PbIrNb (space group F-43m) was studied in PBEsol (remark: doubtful), where its mean electronic dielectric constant ε∞ equals 24.23 and its long-wavelength refractive index n∞ averaged over polarisation directions equals 4.923.
Within r²SCAN, Pb7STe6 (space group C2/m) (+1% biaxial strain in the (001) plane) is found to have a total energy per atom referenced to zero strain of 1.683 meV/atom and an average in-plane normal stress (+ tensile, − compressive) of 0.809 GPa.